First-principles data

At the HISS level, a regular Si–O bond in the interfacial region of HfO2 on Si(001) (0.4 Å into the Si from interface 1, the upper (001) face of Si against HfO2, total charge 0, reaction: Si-O + H2 → Si-H + H-O) (remark: one path at one site in one model; not checked against measurements) shows a forward activation energy of 2.27 eV, an ETS − EFS of 0.20 eV and a reaction energy, ΔE of 2.07 eV.

At the r2SCAN on HSE06 geometries level, Sr on Al's site in wurtzite AlN [P63mc] (charge 0, spin 1/2, about Cs symmetry, nucleus: Al with 4 N at 1.87 to 1.90 Å, 3.2 Å from the atom with the most spin, mean of 2 alike) (remark: the isotropic part lacks core polarization) shows a ²⁷Al isotropic hyperfine coupling constant of 0.95 MHz and a b(²⁷Al) = (A∥ − A_iso)/2 of 0.49 MHz.

According to ωB97M-V//r2SCAN+rVV10, the reaction O-H* + GaMe3 → O-GaMe2* + CH4 (first ligand exchange) on hydroxylated m-HfO2 ((-111)) with surface densities of 2.3 terminal OH, 2.3 bridging OH and 2.3 H2O per nm² (1.31 nm² cell) (remark: not checked against measurements) has an overall reaction energy, from separated reactants to separated products of -2.06 eV, an E_rxn at the most stable site found (separated products vs. separated reactants) of -2.23 eV, an energy change from separated reactants to products still adsorbed on the surface of -2.36 eV and an E_des (product) of 0.30 eV.

At the LAK on r2SCAN geometries level, a Ga atom (bonded to 4 O; 3.87 Å from the defect) at an O vacancy (charge +2; the missing O was bonded to 3 Ga; nearest metals Ga at 2.2 Å, Ga at 2.4 Å, Ga at 2.5 Å, Ga at 2.5 Å and Ga at 2.8 Å) in amorphous Ga-Zn-O with Ga:Zn = 5:1 (remark: such values missed their lab check; a learned potential made the glass; includes a lasting rearrangement of the glass) shows a C_Q (e²qQ/h) of ⁷¹Ga of 19.4 MHz.

At the optB88-vdW on rev-vdW-DF2 geometries level, an ordered monolayer of the amine C6H7N (R-NH2 → RNH2*, R = phenyl) on adsorbate-free Ni(111) surface (3.21 molecules per nm², 1 per cell) (remark: not checked against measurements) shows an energy of reaction per attached molecule starting from the unfunctionalised substrate and the gas (negative if downhill) of -1.29 eV.

At the HISS level, a nitrogen vacancy neighboring substitutional manganese on the gallium site in GaN (net spin 4 μB at charge +3 and 3 μB at charge +2) shows a ΔQ (+3/+2) of 3.68 amu^½ Å and a largest shift in atomic position between the relaxed +3 and +2 charge states of 0.24 Å.

At the DLPNO-CCSD(T)/CBS//B3LYP-D4 plus ωB97M-V/SMD solvation level, aqueous HO2⁻ oxidizing the Si-Si bond of the silicon model cluster SiH3-SiH3 (2 further explicit waters, etchant at 1 mol/L, multistep oxidation) (remark: this method missed its lab check) shows a Gibbs energy change ΔG for forming the prereaction complex from the separated reactants at 25 °C of 32.7 kJ/mol, a relative Gibbs energy of TS1 (Si-O formation, 25 °C, separated reactants taken as zero) of 33.9 kJ/mol, a ΔG(INT) vs. separated reactants (bond intact, 25 °C) of 32.6 kJ/mol, a Gibbs free energy of TS2 (Si–O bond formation, Si–Si and O–O bond cleavage) relative to the separated reactants at 25 °C of 48.9 kJ/mol and a ΔG of the product complex vs. separated reactants (25 °C) of -504.0 kJ/mol.

At the HSE06-D3(BJ)//r2SCAN+rVV10 level, a neutral S atom on Sb's site in clean GaSb(110) surface (1.58 nm² cell) (remark: r2SCAN+rVV10 missed its lab check; may include the trapping of the dopant's carrier) shows a segregation energy from the sixth atomic layer to the top atomic layer, negative if favourable of -1.09 eV, a segregation energy from the 6th to the 2nd atomic layer, negative if favorable of -0.48 eV and an E(layer 4) − E(layer 6) of -0.18 eV.

At the CCSD(T)//ωB97X-D3(BJ) level, cleavage of the SnF4–PH3 bond in gas-phase SnF4(PH3) (remark: not checked against measurements) shows a 0 K bond dissociation energy of 0.51 eV.

According to PBEsol ΔSCF on r2SCAN geometries, an iridium interstitial defect in β-Si3N4 (charge -3, atom: N with 4 Si at 1.80 to 1.95 Å, 2.8 Å from the defect) (remark: such values missed their lab check) has a N 1s XPS chemical shift vs. the equivalent site in the defect-free crystal of -2.78 eV and a N 1s core-level shift with respect to the site-averaged pristine bulk value of -2.69 eV.

According to r2SCAN+rVV10//rev-vdW-DF2, SiHCl3(ads) → SiCl3(ads) + H(ads) on clean Si-terminated ZrSi2(021), axes c < a < b (remark: not checked against measurements) has an energy of reaction with all species adsorbed separately of -1.43 eV.

At the HSE06 on r2SCAN geometries level, a recoiling B atom in BN [F-43m] (bonded to 4 N, 184-atom cell at 0 K, kicked along [1 1 0.17], 28° from pointing at a bonded neighbour, on a line that passes 0.3 Å from the B atom 2.5 Å ahead, one trajectory after a recoil of 51.4 eV) (remark: not checked against measurements) shows a trajectory maximum of E_pot − E_pot(perfect crystal) of 40.87 eV.

According to PBEsol, NbN [Fm-3m, no. 225] (under a constant hydrostatic pressure of 4 GPa, in shear on (110) along [1-10], other stresses relaxed, stress and strain counted from the hydrostatic state) (remark: in r2SCAN the structure is unstable, or nearly so, even before it's strained) has a Cauchy shear stress τ under 21% shear deformation of 29.6 GPa and a Cauchy shear stress τ under 24.5% shear deformation of 24.0 GPa.

At the r2SCAN level, an O atom (bonded to 2 In and 2 Zn; 3.15 Å from the defect) at an O vacancy (charge 0; the missing O was bonded to 1 In and 3 Zn; nearest metals In at 1.9 Å, Zn at 2.0 Å, Zn at 2.3 Å, Zn at 2.4 Å and In at 2.9 Å) in amorphous In-Zn oxide (In:Zn = 1:1) (remark: not checked against measurements; a learned potential made the glass; it may ionize in a larger cell; with the core hole its sign may differ) shows an initial-state ΔBE(O 1s) vs. the O mean in the defect-free film of -0.33 eV and an initial-state contribution to the O 1s binding energy shift, referenced to the same atom with no defect present of -0.12 eV.

At the PBEsol on r2SCAN+rVV10 geometries level, a ferroelectric o-phase (Pca21) Hf0.5Zr0.5O2 (111) layer between two grounded Ru (0001) contacts (6 cation planes thick, ordered alloy, hcp Ru strained to fit the film, abrupt single-domain model, polarization counted from cubic fluorite, with Ge in place of all the outermost cations at its top interface, polarized away from the top interface) (remark: the same calculation in HSE06 missed its lab check) shows an electron injection barrier at the electrode from which the polarization points away of 2.14 eV, a Φn (P pointing toward the interface) of 1.76 eV, a p-type SBH (polarization away from the interface) of 1.79 eV and a hole barrier Φh at the interface with positive bound polarization charge of 2.17 eV.

According to r2SCAN+rVV10, (Ca, Ti) co-doped layered hexagonal GaN with 8.33% Ca and 8.33% Ti on the cation sites, layers held flat (clamped to the wurtzite phase's (0001) plane at +2% biaxial strain, one quasi-random Ga40Ca4Ti4N48 cell) has an effective coordination number (ECN) of N of 3.3 and an average bond length of N of 1.921 Å.

At the transition-state theory with Eckart tunneling on ωB97M-V//ωB97X-D3(BJ) level, CoH(PF3)3 + SiH2Cl2 → CoH(SiH2Cl)Cl(PF3)3 (gas phase, oxidative addition) (remark: this method missed its lab check on rates; overstated, as the saddle lies below the reactants; may be far slower at low pressure) shows a log10 k at 100 °C (high-pressure limit, k in cm³ molecule⁻¹ s⁻¹) of -15.5, a log10 k at 200 °C (high-pressure limit, k in cm³ molecule⁻¹ s⁻¹) of -15.6, a log10 k at 300 °C (high-pressure limit, k in cm³ molecule⁻¹ s⁻¹) of -15.7 and a log10 k at 400 °C (high-pressure limit, k in cm³ molecule⁻¹ s⁻¹) of -15.8.

At the PBEsol level, Ru [Fm-3m, no. 225] (in biaxial tension in (110), equal strains in the plane, free along its normal) shows a mean in-plane Cauchy stress at a biaxial strain of 0.8% of 5.61 GPa and a mean in-plane Cauchy stress at a biaxial strain of 2% of 13.3 GPa.

According to rev-vdW-DF2, solid Hg(SiMe3)2 (molecular crystal, space group Ccce, 4 formula units per primitive cell) has a mean r(Hg–Si) of 2.528 Å, an intermolecular d_min(H···H) of 2.26 Å, a shortest intermolecular carbon–hydrogen contact distance of 3.05 Å, a shortest intermolecular silicon–hydrogen contact distance of 3.51 Å and an intermolecular d_min(Hg···Hg) of 3.07 Å.

At the r2SCAN level, a Ga atom (bonded to 5 O; 3.97 Å from the defect) at interstitial H (charge +1; as a hydroxyl; nearest metals Zn at 2.4 Å, Ga at 2.5 Å, Zn at 2.6 Å, Zn at 2.6 Å and Zn at 2.8 Å) in amorphous Ga-Zn-O with Ga:Zn = 1:5 (remark: not checked against measurements; a learned potential made the glass; includes a lasting rearrangement of the glass; without the cell's charged background, about 0.2 eV higher per unit of positive charge; with the core hole its sign may differ) shows an initial-state ΔBE(Ga 1s) vs. the Ga mean in the defect-free film of -0.16 eV and an initial-state contribution to the Ga 1s binding energy shift, referenced to the same atom with no defect present of -0.11 eV.

At the HSE06-D3(BJ) on r2SCAN+rVV10 geometries level, an antiparallel CdCl2/HfSe2 heterobilayer (CdCl2 on top) in AbC CbA stacking (sites lettered from the bottom, anions in capitals, strained to a common lattice) (remark: not checked against measurements) shows a dipole potential step (upper vacuum relative to lower vacuum) of 59.5 mV.

At the transition-state theory with Eckart tunneling on ωB97M-V//ωB97X-D3(BJ) level, the abstraction Nb(CH3)3Cl2(g) + CH3(g) → Nb(CH2)(CH3)2Cl2(g) + CH4(g) (remark: not checked against measurements) shows a log10 k at 100 °C (high-pressure limit, k in cm³ molecule⁻¹ s⁻¹) of -17.3, a log10 k at 200 °C (high-pressure limit, k in cm³ molecule⁻¹ s⁻¹) of -16.4, a log10 k at 300 °C (high-pressure limit, k in cm³ molecule⁻¹ s⁻¹) of -15.8 and a log10 k at 400 °C (high-pressure limit, k in cm³ molecule⁻¹ s⁻¹) of -15.2.

At the HSE06 on r2SCAN geometries level, SnO2 (P42/mnm) heavily doped with Mn to 1.1×10²¹ cm⁻³ (4.17% substitution of Sn) (periodic array of neutral dopants, at the undoped r2SCAN lattice, no spin-orbit coupling) (remark: not checked against measurements) shows a band-center energy of the second-lowest Mn d level in the minority-spin conduction band, referenced to the VBM of 5.25 eV, an onset of the second-lowest minority-spin Mn-d level in the conduction band above E_VBM of 5.04 eV, an upper edge of the second-lowest minority-spin Mn d level in the conduction band relative to the VBM of 5.57 eV, a fractional occupancy of the second-lowest Mn d-derived level in the conduction band, minority spin of 0.0 % and a Mn character of the second-lowest minority-spin Mn-d level in the CB of 54 %.

At the rev-vdW-DF2 level, an ordered monolayer of the amine C18H39N (R-NH2 → RNH2*, R = octadecyl) on bare RuO2(110) (remark: this kind of calculation missed its lab check; r2SCAN+rVV10's magnetism here may be an artefact; at one density or more, without spin, though the layer may be magnetic) shows a surface density that minimises the energy per adsorbed molecule (2.55, 3.4 and 5.1 compared) of 2.55 molecules/nm².